Calculated properties

## amorphous SiO2 surface bearing 4.1 OH groups per nm², reaction PhCOOH → C7H5O2* + H* (by O-H scission, opening one of the surface's Si-O bonds; PhCOOH = benzoic acid), 1.45 nm² cell
ωB97M-V//r2SCAN+rVV10 results
remark: r2SCAN+rVV10 missed its lab check on barriers; one patch of a glass that a learned potential made; the slab has a lower form
ETS − EIS, with the adsorbed state as initial state (IS): 1.27 eV
apparent activation energy relative to the separated reactants: -0.15 eV

## (110) surface of silicon with one H atop every top-layer Si atom, etch step (*Si)(*SiH)SiF2 + H2O(g) → (*Si)SiF2(OH) + *SiH2 (H2O breaking the Si-Si chain bond; once the site has reacted with 1 HF), 1.25 nm² cell
RPBE//r2SCAN+rVV10 results
remark: r2SCAN+rVV10 missed its lab check on barriers
forward activation barrier starting from the adsorbed reactant: 1.49 eV
ETS relative to the separated reactants: 1.51 eV
reverse activation barrier, Ea,rev: 1.03 eV